DFT results

bare Mo(110), recoil ejection of Mo from the surface, kick along the outward normal to the Mo atom, which has 10 Mo-Mo bonds to the surface and is outermost, 0.84 nm² cell at 0 K, one trajectory after a recoil of 8.041 eV by r2SCAN molecular dynamics -> magnetic moment within the Mo's atomic spheres (at 138.38 fs) 4.45 μB, magnetic moment within the Mo's atomic spheres (at 174.38 fs) 4.52 μB, magnetic moment within the Mo's atomic spheres (at 216.38 fs) 4.55 μB